Calculated properties

- SSeZn₂ (space group P3m1, no. 156), -0.8% (0001) biaxial strain: PET-OMat-S (machine-learned potential) energy relative to the unstrained cell 1.141 meV/atom, mean in-plane stress, positive in tension -1.062 GPa
- TaMoN2 (space group P63/mmc), +1.5% biaxial strain in the (10-10) plane: MACE-MPA-0 (machine-learned potential) energy relative to the unstrained cell 9.762 meV/atom, mean in-plane stress, positive in tension 9.633 GPa
- MoSe₈W₃ (space group Imm2, no. 44), +1.6% (010) biaxial strain: MACE-MPA-0+D3(BJ) (machine-learned potential) energy relative to the unstrained cell 7.123 meV/atom, mean in-plane stress, positive in tension 3.376 GPa
- half-Heusler MnPtSn (space group F-43m), +2% biaxial strain in the (111) plane, other dimensions held: SevenNet-0 (machine-learned potential) energy relative to the unstrained cell 11.80 meV/atom, mean in-plane stress, positive in tension 4.557 GPa
- GaInSe₂ (space group I222, no. 23), +1.5% (001) biaxial strain: DFT-PBEsol energy relative to the unstrained cell 2.239 meV/atom, mean in-plane stress, positive in tension 1.024 GPa
- AgF₂HLi₂ (space group P-3m1, no. 164), (0001) biaxial strain, ε∥ = +3%, ε⊥ = 0: DFT-PBEsol energy relative to the unstrained cell 5.640 meV/atom, mean in-plane stress, positive in tension 3.494 GPa
- In4AlGa3P6As2 (space group Pm), -0.8% biaxial strain in the (001) plane: DFT-PBE energy relative to the unstrained cell 1.399 meV/atom, mean in-plane stress, positive in tension -1.125 GPa
- CN₂Ti₃ (space group P-3m1, no. 164), +1.5% (11-20) biaxial strain: GFN1-xTB (tight binding) energy relative to the unstrained cell 6.010 meV/atom, mean in-plane stress, positive in tension 6.222 GPa
- Hf₃S₄Se₂ (space group Cm, no. 8), +1% (010) biaxial strain: SevenNet-0+D3(BJ) (machine-learned potential) energy relative to the unstrained cell 1.226 meV/atom, mean in-plane stress, positive in tension 0.855 GPa
- AsLa₂O₈Ta (space group Cm, no. 8), -1% (001) biaxial strain: CHGNet 0.3.0 (machine-learned potential) energy relative to the unstrained cell 1.066 meV/atom, mean in-plane stress, positive in tension -1.325 GPa
- Al₃C₄Zr₂ (space group P6₃/mmc, no. 194), sheared by +4.5% between the [0001] and [11-20] axes: PET-MAD-S 1.6 (machine-learned potential) energy relative to the unstrained cell 12.31 meV/atom, shear stress 7.262 GPa
- Pd₄S₅Se₃ (space group R3, no. 146), +1% (10-10) biaxial strain: PET-OMat-S (machine-learned potential) energy relative to the unstrained cell 0.824 meV/atom, mean in-plane stress, positive in tension 0.771 GPa
- AlC₄CrTi₆ (space group P-6m2, no. 187), (0001) biaxial strain, ε∥ = +1%, ε⊥ = 0: MACE-MPA-0 (machine-learned potential) energy relative to the unstrained cell 3.449 meV/atom, mean in-plane stress, positive in tension 4.298 GPa
- CdSSeZn (space group P3m1, no. 156), -1% (0001) biaxial strain: Stillinger-Weber (force field) energy relative to the unstrained cell 2.005 meV/atom, mean in-plane stress, positive in tension -1.362 GPa
- Au₇Rb₄Sn₂ (space group R-3m, no. 166), (11-20) biaxial strain, ε∥ = +2.25%, ε⊥ = 0: PET-OMAD-S (machine-learned potential) energy relative to the unstrained cell 7.783 meV/atom, mean in-plane stress, positive in tension 1.767 GPa
- InN₂Sc (space group P3m1, no. 156), -1% (0001) biaxial strain: PET-OMAD-S (machine-learned potential) energy relative to the unstrained cell 2.177 meV/atom, mean in-plane stress, positive in tension -2.353 GPa